Computed values

## clean α-Al2O3(0001) slab, surface Al atom (bonded to 3 O, and to I of the adsorbate; 0.4 Å above the adsorbate-free surface's top heavy atom; one of 3 alike) beside reacted TiI4 (split into I3Ti (on Al and O) and I (on Al)), coverage = 0.73/nm2
r²SCAN on r²SCAN+rVV10 geometries results
remark: other products may be lower
Bader charge of Al (ground state): 2.44 e
Bader charge of Al (with the core hole, counting its charge): 2.69 e